Computed values

Crystal & Symmetry & Theory & Remark & Result \\
\hline
LaPd4Al3 & C2/m & PET-OMat-S (machine-learned potential) & - & G_VRH 37.23 GPa; E_Hill 99.53 GPa; Poisson's ratio (Hill) 0.337; longitudinal acoustic velocity (polycrystalline average) 4.506 km/s; aggregate shear-wave velocity VS 2.236 km/s; Debye temperature ΘD from the average sound velocity 285.1 K \\
C4H7N3S2 & P21/c & SevenNet-0+D3(BJ) (machine-learned potential) & doubtful: it relaxed to a cell whose proportions differ from the given one's by over 8% & G_VRH 4.83 GPa; E_Hill 12.86 GPa; Poisson's ratio (Hill) 0.330 \\
AlAsSSe3 & P1, no. 1 & MACE-MPA-0+D3(BJ) (machine-learned potential) & - & G_VRH 12.22 GPa; E_Hill 31.12 GPa; Poisson's ratio (Hill) 0.274; longitudinal acoustic velocity (polycrystalline average) 3.092 km/s; aggregate shear-wave velocity VS 1.726 km/s; Debye temperature ΘD from the average sound velocity 195.6 K \\
Ta2WCo5Ni4 & Pmm2, no. 25 & SevenNet-l3i5 (machine-learned potential) & - & G_VRH 75.32 GPa; E_Hill 204.6 GPa; Poisson's ratio (Hill) 0.358; longitudinal acoustic velocity (polycrystalline average) 5.261 km/s; aggregate shear-wave velocity VS 2.473 km/s; Debye temperature ΘD from the average sound velocity 361.2 K \\